Calculated properties

Q: What does DFT-HSE06 give for Ta on Zn's site in MgZn3Se4 (P-43m) (an ordered alloy)?
A: The nearest-neighbour distance dNN of Ta (neighbour: Se), charge 0 is 2.50 Å and the displacement of Ta from the lattice site in charge state 0 is 0.39 Å.